Calculated properties

formula & case & method & remark & thermodynamic energy threshold E_thr at 0 K [eV] \\
\hline
gas-phase ion-pair formation e⁻ + GaCl2(SMe) → GaCl2⁻ + SMe⁺ (rearranged) + e⁻ & - & PBE0-D3(BJ)//ωB97X-D3(BJ) & not checked against measurements & 8.22 \\
gas-phase dissociative ionization e⁻ + GaMe3(SMe2) → GaMe3⁺ + Me2S + 2 e⁻ & - & CCSD(T)//ωB97X-D3(BJ) & not checked against measurements & 9.25 \\
gas-phase ion-pair formation e⁻ + IrCp(vtms)(CO) → Ir(vtms)(CO)⁺ (rearranged) + Cp⁻ + e⁻ & vtms: vinyltrimethylsilane & B2GP-PLYP-D3(BJ)//ωB97X-D3(BJ) & not checked against measurements & 9.11 \\
the gas-phase ion-pair formation e⁻ + SbCl2(NEtMe) → SbCl2⁻ + NEtMe⁺ (rearranged) + e⁻ & - & r2SCAN-D4//ωB97X-D3(BJ) & not checked against measurements; a ground state's spin is unsure & 5.80 \\
gas-phase dissociative ionization e⁻ + MnEt(CO)5 → Mn(CO)5 + C2H5⁺ + 2 e⁻ & - & ωB97M-V//ωB97X-D3(BJ) & not checked against measurements & 9.82 \\
the gas-phase ion-pair formation e⁻ + LaCp2H → LaCpH⁺ + Cp⁻ + e⁻ & - & B2GP-PLYP-D3(BJ)//ωB97X-D3(BJ) & not checked against measurements & 7.67 \\
gas-phase ion-pair formation e⁻ + Ir(Me-amd) → Ir⁻ + Me-amd⁺ (rearranged) + e⁻ & Me-amd: N,N'-dimethylacetamidinato & CCSD(T)//ωB97X-D3(BJ) & not checked against measurements & 9.76 \\
gas-phase dissociative ionization e⁻ + NMe3 → NMe2⁺ (rearranged) + CH3 + 2 e⁻ & parent molecule: trimethylamine & ωB97M-V//ωB97X-D3(BJ) & - & 9.04 \\
gas-phase dissociative ionization e⁻ + Ti(NH2)(NMe2) → Ti(NH2) + NMe2⁺ (rearranged) + 2 e⁻ & - & B2GP-PLYP-D3(BJ)//ωB97X-D3(BJ) & not checked against measurements; a structure keeps a stray imaginary mode & 9.35 \\
gas-phase dissociative ionization e⁻ + VEt4 → VEt3⁺ (rearranged) + C2H5 + 2 e⁻ & - & PBE0-D3(BJ)//ωB97X-D3(BJ) & not checked against measurements & 8.14 \\
gas-phase dissociative ionization e⁻ + RhCp(PH3) → Rh(PH3)⁺ + Cp + 2 e⁻ & - & CCSD(T)//ωB97X-D3(BJ) & not checked against measurements; a large triples correction; a ground state's spin is unsure & 10.04 \\
the gas-phase dissociative ionization e⁻ + BCl3(thf) → BCl2(thf) + Cl⁺ + 2 e⁻ & thf: tetrahydrofuran & CCSD(T)//ωB97X-D3(BJ) & not checked against measurements & 17.90 \\
gas-phase dissociative electron attachment e⁻ + MgCp2(OH2) → MgCp2⁻ + H2O & - & PBE0-D3(BJ)//ωB97X-D3(BJ) & not checked against measurements & 0.47 \\
gas-phase dissociative ionization e⁻ + SeMe(NHtBu) → SeMe + NHtBu⁺ (rearranged) + 2 e⁻ & - & r2SCAN-D4//ωB97X-D3(BJ) & not checked against measurements & 7.14 \\
the gas-phase dissociative ionization e⁻ + ZrCl3(hfac) → ZrCl3⁺ + hfac + 2 e⁻ & hfac: hexafluoroacetylacetonato & B2GP-PLYP-D3(BJ)//ωB97X-D3(BJ) & not checked against measurements & 13.19 \\
the gas-phase dissociative ionization e⁻ + ScCl2(NEt2) → ScCl2⁺ + NEt2 + 2 e⁻ & - & PBE0-D3(BJ)//ωB97X-D3(BJ) & not checked against measurements & 10.89 \\
gas-phase dissociative electron attachment e⁻ + CoCp(CO)(NCMe) → Co(CO)(NCMe) + Cp⁻ & NCMe: acetonitrile & PBE0-D3(BJ)//ωB97X-D3(BJ) & not checked against measurements; a ground state's spin is unsure & 0.94 \\
gas-phase ion-pair formation e⁻ + MgPhCl → MgCl⁻ + Ph⁺ + e⁻ & - & CCSD(T)//ωB97X-D3(BJ) & not checked against measurements & 9.82 \\
gas-phase ion-pair formation e⁻ + Te(NH2)(NHtBu) → Te(NH2)⁻ + NHtBu⁺ (rearranged) + e⁻ & - & r2SCAN-D4//ωB97X-D3(BJ) & not checked against measurements & 5.47 \\
gas-phase dissociative electron attachment e⁻ + Cr(acac) → Cr + acac⁻ & acac: acetylacetonato & CCSD(T)//ωB97X-D3(BJ) & not checked against measurements & 0.89 \\
gas-phase ion-pair formation e⁻ + Fe(C2Me2)(CO)4 → Fe(C2Me2)(CO)3⁻ + CO⁺ + e⁻ & C2Me2: 2-butyne & B2GP-PLYP-D3(BJ)//ωB97X-D3(BJ) & not checked against measurements; the double hybrid and the other functionals disagree; spin-contaminated & 14.98 \\
gas-phase ion-pair formation e⁻ + PCl2(SMe) → PCl2⁻ + SMe⁺ (rearranged) + e⁻ & - & ωB97M-V//ωB97X-D3(BJ) & not checked against measurements & 8.91 \\
the gas-phase ion-pair formation e⁻ + CrO2(OH)(OtBu) → CrO2(OtBu)⁺ + OH⁻ + e⁻ & - & r2SCAN-D4//ωB97X-D3(BJ) & not checked against measurements & 11.25 \\
gas-phase dissociative electron attachment e⁻ + LaCp2(SiH3) → LaCp(SiH3)⁻ + Cp & - & B2GP-PLYP-D3(BJ)//ωB97X-D3(BJ) & not checked against measurements; a ground state's spin is unsure & 3.85 \\